| formula | case | theory | remark | result |
|---|---|---|---|---|
| amorphous gallium-zinc oxide (5:1 Ga:Zn) | O atom (bonded to 3 Ga and 1 Zn at 1.88 to 2.16 Å), defect-free quenched configuration #4 | HSE06 on r2SCAN geometries | such values missed their lab check; a learned potential made the glass | quadrupole coupling C_Q of ¹⁷O 2.45 MHz |
| baddeleyite-type HfO₂ | complex of Sn substituting for Hf and W substituting for Hf, charge +1, spin 1/2, about C1 symmetry, nucleus: W with 7 O at 1.93 to 2.21 Å, part of the defect and with the most spin | hybrid DFT (HSE06) | transition-metal guests' couplings missed their lab check; much of the isotropic part may be the PAW potential's error; the PAW potential made test molecules' isotropic parts too large; the orbital term is left out, and may be large; the isotropic part lacks core polarization; in a test radical the isotropic part was over 25% off the all-electron value | principal ¹⁸³W hyperfine value (smallest in size) -102 MHz; principal ¹⁸³W hyperfine value (middle in size) -206 MHz; principal ¹⁸³W hyperfine value (largest in size) -225 MHz |
| decomposition of COOH* into CO₂* and H* over Si/Ti-terminated TiSi₂(131) in the C54 phase (lattice constants ordered a < b < c) | - | optB88-vdW//rev-vdW-DF2 | not checked against measurements | reaction energy (each species adsorbed separately) -0.61 eV |
| NH₂- and NH-terminated a-Si₃N₄ (rearranged structure) | one impact of a neutral 5 eV Cl atom, normal incidence, impact line 1.12 Å from a N atom 4.2 Å below the top and 0.41 Å from a Si atom 5.2 Å below the top, slab at 0 K | r2SCAN molecular dynamics | one trajectory, not a mean; a learned potential made the glass | greatest depth of the Cl (below the host's highest atom, negative above it) 3.35 Å; closest approach of the projectile to any H atom 1.93 Å; closest approach of the projectile to any N atom 2.12 Å; closest approach of the projectile to any Si atom 2.13 Å; greatest recoil energy of any of the slab's Si atoms 0.10 eV; greatest recoil energy of any of the slab's N atoms 0.32 eV |
| polar orthorhombic (Pca21) ZrO2 | (011) film at -1% biaxial strain, uniform polarization reversal with the polar and spacer layers swapping roles | DFT-LDA | not checked against measurements | switching barrier 36.9 meV per formula unit; spontaneous polarization (half the charge switched along c) 58.2 μC/cm² |
| conversion of adsorbed Ir(acac)3 into adsorbed Ir(CH₃C(O)CC(CH₃)O)(acac)2 plus adsorbed H on Ir(211) covered beforehand with 5.5 NH per nm² | 1.82 nm² cell, acac: acetylacetonate | RPBE//rev-vdW-DF2 | the layer rearranges into a higher form than its reference, and a lower one may exist; the search may have missed a lower arrangement of the layer; any barrier to entering the layer is left out | energy of the transition state relative to the gas-phase reactant 2.94 eV |
| ScCp3 adsorbed on Al/Sc-terminated Al3Sc(111) precovered with 3.4 C2H5 per nm² | surface cell area 2.03 nm² | r2SCAN+rVV10//rev-vdW-DF2 | the same calculation in rev-vdW-DF2 missed its lab check on clean surfaces; the layer rearranges into a higher form than its reference, and a lower one may exist | adsorption energy (negative if bound) -0.79 eV; change in adsorption energy from the clean surface (positive if weaker) 0.69 eV |
| amorphous indium-zinc oxide (1:1 In:Zn) | 11 O atoms (those within 4 Å of the defect) at an O vacancy (charge 0; the missing O was bonded to 4 In; nearest metals In at 1.4 Å, In at 2.0 Å, In at 2.4 Å, In at 2.5 Å and Zn at 3.3 Å) | DFT (r2SCAN) | not checked against measurements; a learned potential made the glass | mean initial-state O 1s binding-energy shift (relative to the same atoms without the defect) 0.11 eV |
| SiH₂I₂* dissociating to SiHI₂* + H* on Ni/Si-terminated NiSi(111) at 1.9 Me-amd/nm² | 1.54 nm² cell, Me-amd: N,N'-dimethylacetamidinate | harmonic transition-state theory on rev-vdW-DF2 | this method missed its lab check on clean surfaces' barriers; the layer rearranges into a higher form than its reference, and a lower one may exist; the search may have missed a lower arrangement of the layer; getting through the layer probably has a higher barrier; only an estimate, as no saddle converged | log10 of the backward rate constant in s⁻¹ (300 °C, per site at unit coverages) 0.5; log10 of the reaction probability per collision from the gas (300 °C, if the layer doesn't block it) -0.2 |
| gaseous Hf(GeH2I)I3 | - | ωB97X-D3(BJ) | - | dipole moment 2.48 D |
| Al(hfac)(CH3)2 adsorbed on Al/Cu-terminated θ-CuAl2(101) | hfac: hexafluoroacetylacetonate | RPBE//rev-vdW-DF2 | the same calculation in rev-vdW-DF2 missed its lab check; some starts fell apart, so it may be short-lived | adsorption energy (negative if bound) 0.28 eV; formation energy (against Al(s), CH4(g), H2O(g), HF(g) and H2(g)) 11.33 eV |
| Sn–O scission reaction between HCl and a water-solvated tin silicate cluster (SnF₃-OSi(OH)₃) | with 3 extra waters treated explicitly, 1 mol L⁻¹ preassembled etchant, metal first coordinates the incoming group | r2SCAN-D4/SMD//B3LYP-D4 | this method missed its lab check; the change with temperature is unreliable; the metal has fewer neighbors than in many solids, so may react far more easily than its film; the metal may hold too few waters; ωB97M-V's barriers on metals are below measured ones; forms with a further bridge, which can be much lower, were left out | log10 of the Eyring rate per bond in s⁻¹ (80 °C, 1 mol/L of preassociated etchant) 5.6 |